Compound	Symmetry	Theory	Electron effective mass m* [m0]
CsCu2VS4	Ama2	r2SCAN	3.14